CeHfN2 [P4/mmm], (110) surface, 9.5 Å film by DFT (PBEsol) -> work function 1.8 eV
YPtSb [F-43m], (110) surface, 6.9 Å film by DFT (PBE) (remark: doubtful) -> work function 3.7 eV
C₂VZr(112̄0) surface [R3̄m], 6.2 Å film by DFT (r2SCAN) -> work function 3.3 eV
MoSi₆W₂(0 0 1) surface [C222], 6.6 Å film by DFT (PBEsol) -> work function 4.4 eV
Al₂CoRu(1 1 0) surface [Fm3̄m], 4.1 Å film by DFT (PBEsol) -> work function 4.7 eV
AuBi₂PdSn₆(0 0 1) surface [P2], 5.9 Å film by DFT-LDA -> work function 4.0 eV
NiSi [Pmmn], (100) surface, 4.4 Å film by optB88-vdW -> work function 4.7 eV; vs measured: NiSi (Pnma): work function = 4.82 eV
HfTiN2 [P4/nmm], (100) surface, 4.7 Å film by DFT (PBEsol) -> work function 3.1 eV
AuGeSc(112̄0) surface [P6₃mc], 4.4 Å film by WC -> work function 4.2 eV
C54 titanium digermanide(1 0 0) surface [Fddd], 4.9 Å film by rev-vdW-DF2 -> work function 4.5 eV
Hf2ZrC3 [P-3m1], (10-10) surface, 11.3 Å film by r²SCAN+SOC -> work function 3.9 eV
Fe₃Re(0001) surface [P6₃/mmc], 4.0 Å film by DFT (PBE) -> work function 5.1 eV
IrO₄Ti(0 1 0) surface [P2₁/c], 4.6 Å film by DFT (PBEsol) -> work function 6.3 eV
rock-salt InN [Fm-3m], (001) surface, 20.9 Å film by DFT (PBEsol) (remark: doubtful) -> work function 4.3 eV
InTe, Pb substituting for In in a sheet, 25% Pb by r²SCAN+D3(BJ) (remark: doubtful: the k-mesh, or the interpolation on it, may be too coarse) -> work function 4.6 eV
Cu, (0001) film, about 10 Å thick by DFT (r2SCAN) -> work function 4.9 eV
Al [Fm-3m], (110) surface, 9.9 Å film by DFT (PBEsol) -> work function 4.0 eV; vs measured: work function = 4.28 eV (fcc, (110) face)
CrMnP₂S₆ [C2], isolated sheet, 1 layer by DFT-LDA -> work function 4.5 eV
ordered Sc₀.₅In₀.₅N(0 1 0) surface [C2/m], 4.9 Å film by DFT (PBEsol) -> work function 4.1 eV
AsCuMn(1 0 0) surface [P4/nmm], 3.5 Å film by DFT (PBE) (remark: not the ground state) -> work function 4.1 eV
HfSeTe, isolated sheet by MS2 -> work function 4.9 eV
bcc strontium(1 1 0) surface, 16.5 Å film by DFT (PBEsol) -> work function 2.5 eV; vs measured: Sr (Fm-3m): work function = 2.62 eV
ordered NiGe₀.₅Si₀.₅(0 0 1) surface [P2₁], 14.1 Å film by DFT (PBE) -> work function 4.5 eV
As₂CaPd₂(1 0 0) surface [I4/mmm], 8.6 Å film by DFT-LDA -> work function 4.4 eV